DFT results

When MnPt3Pd (Imm2) is calculated with DFT-r2SCAN (remark: not the ground state), the magnetic moment per atom is 0.94 μ_B/atom. We ran DFT-r2SCAN on TiTa₄Fe₅ (P4/mmm) (remark: doubtful) and found that its magnetic moment per atom is 0.53 μ_B/atom. When Fe₅Al₃ (Im3̄m) (ε_biax = +1% in the (001) plane) is calculated with DFT-HSE06, the magnetic moment per atom is 1.61 μ_B/atom. When Fe2PtNi3 (P4/mmm) (-2.4% biaxial strain in the (001) plane, other dimensions held) is calculated with DFT-r2SCAN, the magnetic moment per atom is 1.28 μ_B/atom. We ran DFT-PBEsol on Nb₂Co (P3̄m1) and found that its magnetic moment per atom is 0.34 μ_B/atom. When Cu₂Cr₃SbS₈ (R3̄m) is calculated with DFT-r2SCAN, the magnetic moment per atom is 0.62 μ_B/atom. We ran BEEF-vdW on Fe₃Cu (Cmcm) and found that its magnetic moment per atom is 1.85 μ_B/atom. We ran r2SCAN+rVV10 on MgFeSn₂O₆ (R3) and found that its magnetic moment per atom is 0.41 μ_B/atom. We ran DFT-PBEsol on Hf₄ZrMn₅ (P4/mmm) (AFM, alternating (110) planes) (remark: doubtful) and found that its magnetic moment per atom is 0.00 μ_B/atom. We ran DFT-PBEsol on Fe2Pt2PdNi (P4mm) and found that its magnetic moment per atom is 1.24 μ_B/atom. When Mn₄Co₅ (I4/mmm) (ε_[100] = +3.6%, uniaxial) is calculated with r2SCAN+rVV10, the magnetic moment per atom is 2.53 μ_B/atom. We ran DFT-PBEsol on Y₅CoPd₄ (P4/mmm) (fixed Y₅CoAg₄ cell) and found that its magnetic moment per atom is 0.07 μ_B/atom. When CeSF (P63/mmc) is calculated with PBEsol+SOC, the magnetic moment per atom is 0.30 μ_B/atom. We ran DFT-PBEsol on Rh₄NiCu (P3m1) (ε_[0001] = -0.8%, uniaxial) and found that its magnetic moment per atom is 0.25 μ_B/atom. When La3MnAlS7 (P63) (spins ferromagnetic) is calculated with vdW-DF, the magnetic moment per atom is 0.42 μ_B/atom. We ran vdW-DF-C09 on Pt₄NiCu₅ (P4/mmm) and found that its magnetic moment per atom is 0.04 μ_B/atom. When TaMnSe₅ (P2₁/m) is calculated with r2SCAN+rVV10 (remark: not the ground state), the magnetic moment per atom is 0.55 μ_B/atom. We ran DFT-PBEsol on Cs₃RbIr₂Cl₂Br₁₀ (Pmm2) (at p = 2 GPa) (remark: doubtful: the smearing may have much effect on the result) and found that its magnetic moment per atom is 0.10 μ_B/atom. We ran LDA+U on Pb₂MnWO₆ (C2/m) (parallel spin alignment) and found that its magnetic moment per atom is 0.50 μ_B/atom. We ran DFT (LDA) on FePtSe (P-3m1) (on the lattice of FeNiSe) and found that its magnetic moment per atom is 0.32 μ_B/atom. When Mn₂Co₂Ni₃ (Cmmm) is calculated with DFT-PBEsol (remark: not the ground state), the magnetic moment per atom is 1.13 μ_B/atom. In the lab, NpB2 (P6/mmm) shows a saturation moment per atom of 0.1 μB (AlB2 type, approximate, magnetization). We ran DFT-PBEsol on NpB₂ (P6/mmm) and found that its magnetic moment per atom is 0.00 μ_B/atom. When Mn₅B₂ (C2/c) (ε_[010] = +3%, uniaxial) is calculated with DFT-HSE06 (remark: doubtful: the result may owe much to the strain of another method's geometry), the magnetic moment per atom is 2.14 μ_B/atom. When EuFCl (P4/nmm) (uniaxial [001] strain of +2%, laterally clamped) is calculated with DFT-PBEsol, the magnetic moment per atom is 2.33 μ_B/atom. We ran SOGGA on MnPtTe (R3m) (ε_[11̄00] = -0.5%, uniaxial) and found that its magnetic moment per atom is 0.00 μ_B/atom. We ran DFT-PBEsol on Mn₃Si₂Te₆ (P3̄1c) (at p = 6 GPa) (remark: not the ground state) and found that its magnetic moment per atom is 0.81 μ_B/atom. When Co₂Pt₇ (Fmmm) is calculated with DFT (LDA), the magnetic moment per atom is 0.64 μ_B/atom. We ran DFT-r2SCAN on TaV₃O₈ (R3̄) and found that its magnetic moment per atom is 0.33 μ_B/atom. We ran HISS on BaEuAg₂Cu₂Ge₄ (C222) and found that its magnetic moment per atom is 0.70 μ_B/atom. We ran DFT-r2SCAN on IrCu (Pm3̄m) and found that its magnetic moment per atom is 0.49 μ_B/atom. We ran DFT-r2SCAN on SrCo3 (R-3m) (on the lattice of SrCu3) and found that its magnetic moment per atom is 1.14 μ_B/atom. When C16H28CuN2O2 (C2/c) is calculated with mBEEF, the magnetic moment per atom is 0.02 μ_B/atom.